formula  symmetry  theory  result
Cd3Y3Au2Ag  P-62m, #189  MACE-MPA-0 (machine-learned potential)  arithmetic mean of the Voigt and Reuss shear moduli 25.18 GPa; VRH Young's modulus 67.51 GPa; second-order elastic constant C11 106.6 GPa; second-order elastic constant C12 51.62 GPa; second-order elastic constant C13 62.23 GPa; second-order elastic constant C33 76.07 GPa
Sn3Se3S  P2_1/m, #11  rVV10  arithmetic mean of the Voigt and Reuss shear moduli 14.29 GPa; VRH Young's modulus 37.54 GPa; Hill-averaged Poisson ratio 0.313
HfNb2Mo  P4/mmm, #123  PET-MAD-S 1.6 (machine-learned potential)  arithmetic mean of the Voigt and Reuss shear moduli 62.54 GPa; VRH Young's modulus 161.9 GPa; second-order elastic constant C11 245.6 GPa; second-order elastic constant C12 76.73 GPa; second-order elastic constant C13 90.47 GPa; second-order elastic constant C33 184.1 GPa
Mg6S5Se  R3, #146  MACE-MPA-0 (machine-learned potential)  arithmetic mean of the Voigt and Reuss shear moduli 17.65 GPa; VRH Young's modulus 47.55 GPa; second-order elastic constant C11 77.39 GPa; second-order elastic constant C12 45.20 GPa; second-order elastic constant C13 37.74 GPa; second-order elastic constant C33 72.00 GPa
CdHg2Zn2Se5  R3m, #160  Stillinger-Weber (force field)  arithmetic mean of the Voigt and Reuss shear moduli 24.32 GPa; VRH Young's modulus 64.02 GPa; second-order elastic constant C11 100.8 GPa; second-order elastic constant C12 44.01 GPa; second-order elastic constant C13 36.72 GPa; second-order elastic constant C33 88.11 GPa
KNa4I5  Immm, #71  PET-OMat-S (machine-learned potential)  arithmetic mean of the Voigt and Reuss shear moduli 7.46 GPa; VRH Young's modulus 18.91 GPa; Hill-averaged Poisson ratio 0.267; longitudinal wave velocity of the polycrystalline aggregate 2.620 km/s; shear sound speed (polycrystalline) 1.478 km/s; elastic Debye temperature θD 146.6 K
Cs2K2CdP2  R-3m, #166  SevenNet-0 (machine-learned potential)  arithmetic mean of the Voigt and Reuss shear moduli 5.17 GPa; VRH Young's modulus 13.51 GPa; second-order elastic constant C11 18.15 GPa; second-order elastic constant C12 7.10 GPa; second-order elastic constant C13 8.88 GPa; second-order elastic constant C33 19.15 GPa
Ag2TlInS4  I-4, #82  BEEF-vdW  arithmetic mean of the Voigt and Reuss shear moduli 12.86 GPa; VRH Young's modulus 35.13 GPa; max. Γ phonon freq. (computed cell) 278.0 1/cm; mixing energy relative to AgInS2 and AgTlS2 in the I-42d structure 1.626 meV/atom; Hill-averaged Poisson ratio 0.366; longitudinal wave velocity of the polycrystalline aggregate 3.432 km/s
Ta4Ti2SnPb  C2, #5  SevenNet-0 (machine-learned potential)  arithmetic mean of the Voigt and Reuss shear moduli 36.62 GPa; VRH Young's modulus 101.7 GPa; max. Γ phonon freq. (computed cell) 187.2 1/cm; mixing energy relative to Ti6SnPb and Ta6SnPb in the F4132 structure 15.77 meV/atom; Hill-averaged Poisson ratio 0.389; longitudinal wave velocity of the polycrystalline aggregate 3.993 km/s
SrCaMg4O6  C2/m, #12  rigid-ion Morse (force field)  arithmetic mean of the Voigt and Reuss shear moduli 52.92 GPa; VRH Young's modulus 137.8 GPa; max. Γ phonon freq. (computed cell) 657.5 1/cm; Hill-averaged Poisson ratio 0.302; longitudinal wave velocity of the polycrystalline aggregate 7.093 km/s; shear sound speed (polycrystalline) 3.776 km/s
Ca4Pd4As3P  Fmm2, #42  PET-OMat-S (machine-learned potential)  arithmetic mean of the Voigt and Reuss shear moduli 22.57 GPa; VRH Young's modulus 60.42 GPa; max. Γ phonon freq. (computed cell) 322.6 1/cm; mixing energy relative to CaPdAs and CaPdP in the P-6m2 structure 1.784 meV/atom; Hill-averaged Poisson ratio 0.338; longitudinal wave velocity of the polycrystalline aggregate 4.127 km/s
Zr4ZnSb  P4/mcc, #124  PET-MAD-S 1.6 (machine-learned potential)  arithmetic mean of the Voigt and Reuss shear moduli 49.97 GPa; VRH Young's modulus 128.3 GPa; second-order elastic constant C11 144.2 GPa; second-order elastic constant C12 70.82 GPa; second-order elastic constant C13 73.86 GPa; second-order elastic constant C33 166.1 GPa